First-principles data

Ni2PtAg3Bi6 in R-3, +1% biaxial strain in the (0001) plane, other dimensions held | AM05 | N(E) within ~0.4 eV of EF 0.420 states/eV per atom
iron mononitride in I4/mmm | HSE06 | N(E) within ~0.4 eV of EF 0.211 states/eV per atom | largest on-site spin moment 4.018 μB
ZrTaPd10 in C2/m | PBEsol | N(E) within ~0.4 eV of EF 0.529 states/eV per atom | isotropic shear modulus μ (Hill approximation) 82.70 GPa | polycrystalline Young's modulus (Hill) 218.7 GPa | ν (Hill average) 0.322 | vL (polycrystal) 5.070 km/s | transverse sound velocity vt of the polycrystalline aggregate 2.597 km/s
Ni2CuIn in P4/mmm | vdW-DF2 | N(E) within ~0.4 eV of EF 0.596 states/eV per atom
Ti2MoZr6N3 in C2/m, -1% uniaxial strain along [010] | HSE06 | N(E) within ~0.4 eV of EF 0.523 states/eV per atom | E_strain 0.896 meV per atom | uniaxial normal stress (compression negative) -1.508 GPa
Rh10ZnCd in I4/mmm | r2SCAN+D3(BJ)-ATM | N(E) within ~0.4 eV of EF 1.185 states/eV per atom
La6Sb3Se2S in C2/m, +3% uniaxial strain along [010] | PBEsol | N(E) within ~0.4 eV of EF 0.479 states/eV per atom | E_strain 12.29 meV per atom | uniaxial normal stress (compression negative) 4.083 GPa
Ta5Nb3Pt2 in Amm2 | r2SCAN+D3(BJ) | N(E) within ~0.4 eV of EF 0.975 states/eV per atom | ΔE_mix vs. Fmmm Ta4Pt and Fmmm Nb4Pt 1.489 meV per atom
titanium monoxide in P-6m2 | BEEF-vdW | N(E) within ~0.4 eV of EF 0.111 states/eV per atom
Ta5MoCN5 in P3m1 | r2SCAN | N(E) within ~0.4 eV of EF 0.233 states/eV per atom
Ba3La3AlGa2Si3 in C2, with the lattice vectors of Ca3La3AlGa2Si3 | PBEsol | N(E) within ~0.4 eV of EF 0.678 states/eV per atom
Zr4Ag3AuZn4 in Imm2 | PBEsol | N(E) within ~0.4 eV of EF 0.532 states/eV per atom | isotropic shear modulus μ (Hill approximation) 50.10 GPa | polycrystalline Young's modulus (Hill) 132.3 GPa | ω_max(Γ) of the simulation cell 233.7 cm-1 | ΔE_mix vs. P-6m2 ZrAgZn and P-6m2 ZrAuZn -1.056 meV per atom | ν (Hill average) 0.321